Simulation summary

We ran LDA on Ni$_3$Cd intermetallic (Pmm2, No. 25) and found that its formation energy per atom is 0.14 eV/atom.

When SmCuO$_3$ (samarium copper oxide) (Pm-3m, No. 221) is calculated with PBEsol, the density of states N(E) averaged over approximately E$_F$ ± 0.2 eV is 1.464 states/eV per atom, the spin polarisation in the vicinity of the Fermi level is 85.41 % and the maximum local spin moment is 5.109 Bohr magnetons.

When famatinite (Cu$_3$SbS$_4$) ([001] axis strained uniaxially by -0.5%) is calculated with HSE06 (remark: doubtful), the theoretical min. direct gap is 0.465 eV. Measurements on unstrained Cu3SbS4 (famatinite, I-42m) find a band gap of 0.74 eV (298 K).

When CO2 (Cmce) (at 4 GPa) is calculated with r²SCAN+D4, the theoretical min. direct gap is 7.924 eV.

We ran PBEsol on HfTaNb intermetallic (P3m1, No. 156) and found that its formation energy per atom is 0.05 eV/atom.

When Cd$_3$Zn$_2$Se$_3$Te$_2$ (R3m, No. 160) is calculated with r2SCAN, the formation energy per atom is -0.66 eV/atom.

When CsGdO2 (P63/mmc) (+1.5% biaxial strain in the (0001) plane) is calculated with PBEsol, the magnetic moment is 1.75 μB/atom.

When Zr2FeZn3 (P63/mmc) is calculated with MACE-MPA-0 (machine-learned potential), the formation energy per atom is -0.22 eV/atom.

We ran LDA on Ta$_5$W$_4$Ru intermetallic (P4/mmm, No. 123) (remark: doubtful: it includes the strain energy of another functional's geometry) and found that its formation energy per atom is -0.16 eV/atom.

We ran HSE06+D3 on C$_6$H$_{12}$N$_2$PdS$_4$ (P-1, No. 2) (at p = 6 GPa) and found that its maximum distance from Pd to its first-shell neighbors is 2.317 Å and its ΔV/V is -22.05 %.

We ran PBEsol on Sc$_5$Ag$_4$Si (scandium silver silicide) (P4/mmm, No. 123) (remark: doubtful: the average over energy may be far from the value at the Fermi level itself, and can even change the other way) and found that its density of states N(E) averaged over approximately E$_F$ ± 0.2 eV is 0.901 states/eV per atom.

We ran r2SCAN on BeCdHgSe$_3$ (beryllium cadmium mercury selenide) (Cm, No. 8) and found that its polycrystalline shear wave velocity is 1.868 km s⁻¹ and its elastic Debye temperature θ$_D$ is 214.5 K.

When ZrTaCSn (P3m1, No. 156) is calculated with PET-MAD-S 1.6 (machine-learned potential), the cell volume per atom is 16.8 Å3/atom.

We ran rev-vdW-DF2 on Pb$_2$SeBr$_2$ (R-3m, No. 166) and found that its cell volume per atom is 32.8 Å3/atom.

We ran GFN1-xTB (tight binding) on ordered Ta$_{0.1}$Nb$_{0.9}$ (P4/mmm, No. 123) and found that its elastic modulus C$_{44}$ is 45.61 GPa, its isotropic Poisson ratio (VRH) is 0.334, its polycrystalline longitudinal elastic wave velocity v$_l$ is 4.260 km s⁻¹, its polycrystalline shear wave velocity is 2.125 km s⁻¹ and its elastic Debye temperature θ$_D$ is 266.9 K. Experimentally, Ta0.1Nb0.9 (alloy, Im-3m) has a Debye temperature of 271 K.

We ran MACE-MPA-0 (machine-learned potential) on CrNi$_6$Al intermetallic (P4/mmm, No. 123) (remark: without LO-TO splitting) and found that its top zone-centre optical mode is 285 cm^-1.